DFT results

AuSiP in #160 by r²SCAN → calculated density 6.98 g/cm³, energy relative to the most stable decomposition products -115 meV per atom, E_coh 4.06 eV per atom
AlMoSi in #151 by GGA-PBEsol → elastic shear modulus 129 GPa, tensile modulus 316 GPa
wurtzite GaP in P63mc, (21-30) surface by r²SCAN → surface energy per unit area 0.81 J m⁻² [experimental value: GaP (F-43m): surface energy 2.6 J/m² (single crystal, (100) face, indentation bend fracture)]
PbBi2Te4 in R-3m, temperature: 600, bands: hse06, carriers: holes, doping: 19 by strained cells' stresses (r²SCAN+rVV10) → longitudinal elastic stiffness given to AMSET 62 GPa